Computed values

At the r2SCAN meta-GGA level, trigonal CsRbCd<sub>2</sub>P<sub>2</sub> (P-3m1) (remark: without LO-TO splitting) shows a highest optical phonon frequency at Γ of 266 1/cm.
According to r2SCAN meta-GGA, rhombohedral KIrS<sub>2</sub> (R-3m) (remark: without LO-TO splitting) has a highest optical phonon frequency at Γ of 347 1/cm.
At the DFT (PBEsol) level, tetragonal Cs<sub>2</sub>PtF<sub>4</sub>Cl<sub>2</sub> (I4/mmm) (+2% uniaxial deformation along [001]) (remark: without LO-TO splitting) shows a highest optical phonon frequency at Γ of 554 1/cm.
According to HSE06 hybrid DFT, rhombohedral BaIr<sub>2</sub>Ni (R3m) (remark: without LO-TO splitting) has a highest optical phonon frequency at Γ of 235 1/cm.
At the HSE06 hybrid DFT level, A15 V3Au (Pm-3n) (-1.2% biaxial strain in the (001) plane) (remark: without LO-TO splitting) shows a highest optical phonon frequency at Γ of 289 1/cm.
According to HSE06 hybrid DFT, tetragonal Mg<sub>2</sub>ZrIn (P4/mmm) (remark: without LO-TO splitting) has a highest optical phonon frequency at Γ of 272 1/cm.
According to r2SCAN meta-GGA, MgCd2BeS4 (Pm) (remark: without LO-TO splitting) has a highest optical phonon frequency at Γ of 523 1/cm.
According to DFT (PBEsol), AlGa3SbAs3 (Pm) (remark: without LO-TO splitting) has a highest optical phonon frequency at Γ of 335 1/cm.
At the vdW-DF3-opt1 level, TlSe-type InGaTe<sub>2</sub> (remark: without LO-TO splitting) shows a highest optical phonon frequency at Γ of 213 1/cm.
At the r2SCAN meta-GGA level, orthorhombic Sn<sub>2</sub>Ge<sub>5</sub>C (Cmm2) (remark: without LO-TO splitting) shows a highest optical phonon frequency at Γ of 494 1/cm.
At the HSE06 hybrid DFT level, rhombohedral MoCu<sub>2</sub> (R-3m) (remark: without LO-TO splitting) shows a highest optical phonon frequency at Γ of 209 1/cm.
According to r2SCAN meta-GGA, cubic V<sub>3</sub>In (Pm-3n) (remark: without LO-TO splitting) has a highest optical phonon frequency at Γ of 250 1/cm.
According to DFT (PBEsol), rhombohedral In<sub>3</sub>Ga<sub>3</sub>Al<sub>2</sub>Sb<sub>8</sub> (R3m) (remark: without LO-TO splitting) has a highest optical phonon frequency at Γ of 313 1/cm.
According to MACE-MPA-0 (machine-learned potential), rhombohedral In<sub>5</sub>PSb<sub>4</sub> (R3m) (-1.5% isotropic strain within the (0001) plane) (remark: without LO-TO splitting) has a highest optical phonon frequency at Γ of 281 1/cm.
According to HSE12s, hexagonal BaNi<sub>3</sub>Li<sub>2</sub> (P6/mmm) (remark: without LO-TO splitting) has a highest optical phonon frequency at Γ of 415 1/cm.
According to WC, tetragonal NaAgGa<sub>2</sub>Te<sub>4</sub> (I-4) (-2.25% isotropic strain within the (001) plane) (remark: without LO-TO splitting) has a highest optical phonon frequency at Γ of 213 1/cm.
According to PET-OMat-S+D3(BJ) (machine-learned potential), monoclinic GeBiTe<sub>2</sub>Se (C2) (-1% isotropic strain within the (001) plane) (remark: without LO-TO splitting) has a highest optical phonon frequency at Γ of 285 1/cm.
According to vdW-DF-C09, cubic Ba<sub>3</sub>AlO (Pm-3m) (remark: without LO-TO splitting) has a highest optical phonon frequency at Γ of 174 1/cm.
According to DFT (PBEsol), VH (Cccm) (remark: without LO-TO splitting) has a highest optical phonon frequency at Γ of 1638 1/cm.
At the rVV10 level, trigonal PdTe<sub>2</sub> (P-3m1) (remark: without LO-TO splitting) shows a highest optical phonon frequency at Γ of 167 1/cm.
At the DFT (PBEsol) level, white tin (Sn) (-1% uniaxial deformation along [001]) (remark: without LO-TO splitting) shows a highest optical phonon frequency at Γ of 131 1/cm. In the lab, unstrained Sn (β-Sn, I41/amd) shows a highest zone-centre phonon of 132.5 cm⁻¹ (Γ5 mode, neutron scattering).
According to DFT (PBEsol), rhombohedral SrPtCuZn (R3m) (+2.4% uniaxial deformation along [1-100]) (remark: without LO-TO splitting) has a highest optical phonon frequency at Γ of 229 1/cm.
According to r2SCAN meta-GGA, monoclinic Y<sub>2</sub>B<sub>2</sub>O<sub>4</sub>SeS (Cm) (remark: without LO-TO splitting) has a highest optical phonon frequency at Γ of 1503 1/cm.
According to CHGNet 0.3.0 (machine-learned potential), monoclinic ZrTaSi<sub>2</sub>O<sub>7</sub> (C2) (remark: without LO-TO splitting) has a highest optical phonon frequency at Γ of 1014 1/cm.
According to r2SCAN meta-GGA, KSrRhF6 (P312) (+0.5% biaxial strain in the (11-20) plane) (remark: without LO-TO splitting) has a highest optical phonon frequency at Γ of 527 1/cm.
According to r2SCAN meta-GGA, rhombohedral TiV<sub>2</sub>MoO<sub>6</sub> (R3) (+1.2% isotropic strain within the (11-20) plane) (remark: doubtful; without LO-TO splitting) has a highest optical phonon frequency at Γ of 608 1/cm.
At the PET-OMat-S (machine-learned potential) level, NbPtGa (F-43m) (remark: without LO-TO splitting) shows a highest optical phonon frequency at Γ of 208 1/cm.
According to r2SCAN meta-GGA, orthorhombic YGa<sub>3</sub>N<sub>4</sub> (Pmm2) (in the unit cell of InGa<sub>3</sub>N<sub>4</sub>) (remark: without LO-TO splitting) has a highest optical phonon frequency at Γ of 724 1/cm.
At the DFT (PBEsol) level, rhombohedral Ca<sub>4</sub>As<sub>2</sub>BrI (R-3m) (remark: without LO-TO splitting) shows a highest optical phonon frequency at Γ of 234 1/cm.
According to SevenNet-0 (machine-learned potential), MnP-type PtGe (+1.5% isotropic strain within the (100) plane) (remark: without LO-TO splitting) has a highest optical phonon frequency at Γ of 192 1/cm.
At the HSE06 hybrid DFT level, Ga3Al2BAs6 (P3m1) (+1.6% biaxial strain in the (0001) plane, other dimensions held) (remark: without LO-TO splitting) shows a highest optical phonon frequency at Γ of 646 1/cm.
According to PET-MAD-S 1.6 (machine-learned potential), orthorhombic Nb<sub>2</sub>WSi<sub>6</sub> (C222) (remark: without LO-TO splitting) has a highest optical phonon frequency at Γ of 411 1/cm.